Computed values

Crystal  System  Functional  Remark  Result
amorphous HfO2 with 6.7×10¹⁴ OH/cm²  reaction O-H* + Si2H6 → O-SiH2(SiH3)* + H2, 1.19 nm² cell  rev-vdW-DF2//r2SCAN+rVV10  not checked against measurements; one patch of a glass that a learned potential made  reaction energy (from the separated reactants to the adsorbed products) -0.53 eV; reaction energy (from the separated reactants to the separated products) -0.44 eV; desorption energy of the gaseous product 0.09 eV
bare ruthenium(0001)  reaction Ru(tmm)(CO)3 → Ru(tmm)(CO)2* + CO* (Ru(tmm)(CO)3 = tricarbonyl(trimethylenemethane)ruthenium) at a full inhibitor layer of diethyl disulfide (bound by Et2S2 → 2 C2H5S*; 2.5 per nm²), less one molecule per cell,, 1.57 nm² cell  optB88-vdW//r2SCAN+rVV10  not checked against measurements; the inhibitors move aside, over an unknown barrier  reaction energy (from the separated reactants to the adsorbed products) -3.13 eV
amorphous Si3N4 with 4.3 NH2 and 4.3 NH per 100 Å² of surface  reaction N-H* + MoO2Cl2 → N-MoO2Cl* + HCl at a full inhibitor layer of octylphosphonic acid (bound by OctPO3H2 + NH2* → PC8H18O3* + NH3; 4.3 per nm²), less one molecule per cell,, 1.16 nm² cell  ωB97M-V//r2SCAN+rVV10  not checked against measurements; its edge-sharing tetrahedra may be unusually reactive; one patch of a glass that a learned potential made; the reference layer relaxed to a lower form; the slab has a lower form  reaction energy (from the separated reactants to the adsorbed products) 0.22 eV
dried a-SiO2 with strained, exposed Si sites and 1.4 free OH/nm²  reaction [C6H5N]H* + Hf(NMe2)4 → [C6H5N]Hf(NMe2)3* + HNMe2 (Hf(NMe2)4 = tetrakis(dimethylamido)hafnium) at a full inhibitor layer of aniline (bound by aniline → C6H6N* + H*; 1.4 per nm²), 1.45 nm² cell  optB88-vdW//r2SCAN+rVV10  not checked against measurements; one patch of a glass that a learned potential made; the slab has a lower form  reaction energy (from the separated reactants to the adsorbed products) -1.62 eV; reaction energy (from the separated reactants to the separated products) -0.76 eV
bare Co(0001)  reaction Hf(OiPr)4 → Hf(OiPr)3* + OiPr* (Hf(OiPr)4 = tetraisopropoxohafnium), 1.47 nm² cell  RPBE//r2SCAN+rVV10  not checked against measurements  reaction energy (from the separated reactants to the adsorbed products, with the surface annealed) 0.78 eV
clean (100) surface of TiN  reaction [C2H6N]* + Ru(cymene)(chd) → [C2H6N]Ru(cymene)* + chd (Ru(cymene)(chd) = (1,3-cyclohexadiene)(p-cymene)ruthenium) at a full inhibitor layer of bis(dimethylamino)dimethylsilane (bound by SiMe2(NMe2)2 → SiC4H12N* + C2H6N*; 1.1 per nm²), 1.78 nm² cell  optB88-vdW//r2SCAN+rVV10  not checked against measurements; a spectator ligand has slipped on or left its metal  reaction energy (from the separated reactants to the separated products) 0.95 eV
bare Pt(111)  reaction Hf(NMe2)4 → C8H23HfN4* + H* (by C-H scission; Hf(NMe2)4 = tetrakis(dimethylamido)hafnium) at a full inhibitor layer of butanal (bound by butanal → C4H7O* + ½ H2; 5.4 per nm²), 1.67 nm² cell  optB88-vdW//r2SCAN+rVV10  not checked against measurements; a product has no bond to the surface, and might desorb; the inhibitors move aside, over an unknown barrier; the reference layer relaxed to a lower form  reaction energy (from the separated reactants to the adsorbed products) 0.57 eV
bare tungsten(110)  reaction AlCl3 → AlCl2* + Cl* at a full inhibitor layer of butanethiol (bound by BuSH → C4H9S* + ½ H2; 6.1 per nm²), less one molecule per cell,, 1.48 nm² cell  rev-vdW-DF2//r2SCAN+rVV10  not checked against measurements; the inhibitors move aside, over an unknown barrier; the reference layer relaxed to a lower form  reaction energy (from the separated reactants to the adsorbed products) -1.55 eV
bare molybdenum(110)  reaction MoF6 → MoF4* + F* + F* at a full inhibitor layer of trimethoxy(propyl)silane (bound by Si(nPr)(OMe)3 → SiC5H13O2* + CH2O* + ½ H2; 2.0 per nm²), 1.54 nm² cell  rev-vdW-DF2//r2SCAN+rVV10  not checked against measurements; the inhibitors move aside, over an unknown barrier  reaction energy (from the separated reactants to the adsorbed products) -2.76 eV
H–Si(110) (every top-layer Si singly H-terminated)  reaction Si-H* + HfCl4 → Si-Cl* + HfHCl3, 1.25 nm² cell  optB88-vdW//r2SCAN+rVV10  not checked against measurements  reaction energy (from the separated reactants to the adsorbed products) 0.59 eV; reaction energy (from the separated reactants to the separated products) 1.12 eV; desorption energy of the gaseous product 0.53 eV
model Ru native oxide: disordered RuO2 overlayer on Ru(0001), 3.8 OH per nm²  reaction Ru(chd)(CO)3 → C9H7O3Ru* + H* (by C-H scission; Ru(chd)(CO)3 = tricarbonyl(1,3-cyclohexadiene)ruthenium), 1.57 nm² cell  RPBE//r2SCAN+rVV10  not checked against measurements; its electronic state is in doubt; one patch of a glass that a learned potential made  reaction energy (from the separated reactants to the adsorbed products) 0.31 eV
unpassivated (010)-oriented NiSi (Pnma axes, with b the smallest lattice constant)  reaction MoO2Cl2 → MoOCl2* + O* at a full inhibitor layer of (dimethylamino)trimethylsilane (bound by SiMe3(NMe2) → SiC5H14N* + ½ H2; 0.9 per nm²), 1.13 nm² cell  rev-vdW-DF2//r2SCAN+rVV10  not checked against measurements; the slab has a lower form  reaction energy (from the separated reactants to the adsorbed products) -2.62 eV